Calculated properties

r2SCAN gives a Zn atom (neighbours O at 1.92, 1.98, 2.01, 2.22 and 2.41 Å; nearest metal Ga at 2.93 Å; 2.65 Å from the defect) at interstitial H (charge 0; as H on metal; nearest metals Zn at 1.8 Å, Zn at 1.8 Å, Zn at 2.7 Å, Zn at 2.9 Å and Zn at 2.9 Å) in amorphous Ga-Zn-O with Ga:Zn = 1:5 (remark: a learned potential made the glass; this form is never the stable one in HSE06) a net s spin on the atom (in its PAW sphere) of -0.002 electrons, a net p spin on the atom (in its PAW sphere) of -0.002 electrons and a net d spin on the atom (in its PAW sphere) of 0.000 electrons.